optB88-vdW//rev-vdW-DF2 run on *MoO₂(NH₂)Br₂ → *MoO₂Br₂ + *NH₂ on β-Mo₂N(001) (Mo/N-terminated) (remark: the same calculation in rev-vdW-DF2 missed its lab check; further bonds break past the saddle) finished: E_TS − E_IS, with the adsorbed reactant as initial state = 0.56 eV
rev-vdW-DF2 run on the reaction CH3CHCH2* → CH2CHCH2* + H* on Rh(111) precovered with 4.0 CH3C per nm², 1.01 nm² cell (remark: this method missed its lab check on clean surfaces' barriers) finished: E_TS − E_IS, with the adsorbed reactant as initial state = 0.39 eV, activation energy of the reverse reaction from the separately adsorbed products = 0.86 eV, ΔΔE_TS (covered − clean, each vs. gas phase) = 0.25 eV
RPBE//rev-vdW-DF2 run on reaction MoH((CH3)3CN)2Cl* → Mo((CH3)3CN)2Cl* + H* on Mo(110) (remark: a ligand is bound by another atom than usual) finished: E_TS − E_IS, with the adsorbed reactant as initial state = 0.46 eV
optB88-vdW//rev-vdW-DF2 run on *SiCl₄ → *SiCl₃ + *Cl on C54-TiSi₂(111) (Si-terminated) (remark: the same calculation in rev-vdW-DF2 missed its lab check) finished: E_TS − E_IS, with the adsorbed reactant as initial state = 0.66 eV, apparent activation barrier, referenced to the gas-phase reactant = 0.17 eV
r²SCAN+rVV10//rev-vdW-DF2 run on Ir(CH₂CHCH₂)(CO)* → Ir(CH₂CHCH₂)* + CO* on Ir(111) (remark: the same calculation in rev-vdW-DF2 missed its lab check) finished: E_TS − E_IS, with the adsorbed reactant as initial state = 0.19 eV
rev-vdW-DF2 run on the reaction Ru(C2H5)Cp(CO)2* → Ru(cyclo[CCHCHCHCH])(C2H5)(CO)2* + H* on Ru(0001) precovered with 1.3 (Cp) per nm², 1.59 nm² cell (remark: this method missed its lab check on clean surfaces' barriers) finished: E_TS − E_IS, with the adsorbed reactant as initial state = 0.12 eV, apparent activation barrier, referenced to the gas-phase reactant = -2.62 eV, ΔΔE_TS (covered − clean, each vs. gas phase) = 0.00 eV
RPBE//rev-vdW-DF2 run on reaction Si2H6* → 2 SiH3* on Si-terminated CoSi2(111) precovered with 16.1 Si per nm², periodic surface cell of 1.12 square nanometres (remark: the reactant is unbound in this method, so this means little) finished: E_TS − E_IS, with the adsorbed reactant as initial state = 1.28 eV
r²SCAN+rVV10//rev-vdW-DF2 run on the reaction CH3CCH2* → CH3CCH* + H* on Al-terminated Al3Ti(110) (remark: the same calculation in rev-vdW-DF2 missed its lab check) finished: E_TS − E_IS, with the adsorbed reactant as initial state = 0.52 eV